Computed values

r²SCAN-D4/SMD//B3LYP-D4 run on the aqueous cleavage of the Ti-O bond of Ti(OH)2F-OTi(OH)3 (a cluster model of TiO2) by HCl, 3 further explicit waters, etchant at 1 mol/L, its parts already together, a path on which the metal first binds the new group (remark: this method missed its lab check; a lower path may exist; the metal has fewer neighbors than in many solids, so may react far more easily than its film; the metal may hold too few waters; ωB97M-V's barriers on metals are below measured ones; forms with a further bridge, which can be much lower, were left out) finished: Gibbs energy of activation at 25 °C taken as the largest increase from the reactants or any preceding minimum = 45.9 kJ mol⁻¹, decadic logarithm of the Eyring–Polanyi rate per bond in s⁻¹ at 25 °C with the pre-formed etchant complex at 1 mol dm⁻³ = 4.8
r²SCAN+rVV10 run on perovskite SrHfO3 with 1 Bi_Sr and 1 Li_Sr substitutions in 8 formula units, lowest-energy configuration found, zero stress, space group Pm (remark: not checked against measurements) finished: Bi-site ECoN = 5.3, maximum deviation of bismuth from its ideal crystallographic position = 0.43 Å, ⟨Li–X⟩ bond length = 2.016 Å, length of the shortest bond to any lithium atom = 1.977 Å, Li-site ECoN = 2.8, maximum deviation of lithium from its ideal crystallographic position = 0.89 Å
r²SCAN+rVV10 run on monoclinic Hf0.5Zr0.5O2, space group P21/c, with Ga on 9.38% and P on 9.38% of cation sites, cell and ions relaxed to zero stress, single Hf13Zr13Ga3P3O64 SQS cell finished: calculated density = 7.245 g/cm³, effective infrared-active mode frequency = 343 cm^-1
DFT-PBEsol run on elemental tin [I41/amd], tI4 β-Sn-type structure, tension along [001] under uniaxial stress (remark: not checked against measurements; in r2SCAN an instability sets in before the peak) finished: engineering tensile strain at peak stress = 16.2 %
rev-vdW-DF2 run on the reaction Al(CH3)2Cl* → Al(CH3)2* + Cl* on Al/Co-terminated CoAl(110) precovered with 6.6 CH3 per nm², 0.91 nm² cell (remark: this method missed its lab check on clean surfaces' barriers; the barrier may be too high, as the path starts above the reactants' lowest state; the saddle has no imaginary mode on a rigid slab; the layer rearranges into a higher form than its reference, and a lower one may exist; any barrier to entering the layer is left out) finished: apparent activation energy relative to the gas-phase reactant = 0.25 eV
DFT (r2SCAN) run on θ-Al2O3 [C2/m], Ca migration by the vacancy mechanism, path: the lowest for long-range travel along one line, on Al's site, paired with a vacancy of Al, charge -4 (remark: depends on the cell's size; a rival form or path lies close; it may have changed its form; not checked against measurements) finished: Em at +2% biaxial (001) in-plane strain = 2.211 eV
r²SCAN on r²SCAN+rVV10 geometries run on hydroxylated anatase TiO2(001), with 4.7 terminal OH per nm², surface O atom (bonded to Ti, and to Ti of the adsorbate; accepting an H bond from O; 0.1 Å above the adsorbate-free surface's top heavy atom) beside the adsorbed product of the step O-H* + Ti(C5Me5)(OMe)3 → O-Ti(C5Me5)(OMe)2* + MeOH, coverage 0.78 per nm² (remark: the real surface's full reconstruction is left out; the product may have lower forms) finished: ground-state QTAIM charge of O = -1.14 e, O Bader charge (core-hole state, incl. hole charge) = -0.73 e
r²SCAN+rVV10 run on a single Cr adatom on bare NiAl(110) (remark: this method missed its lab check on metal adatoms) finished: energy of adsorption from the free atom (negative for stable adsorption) = -2.580 eV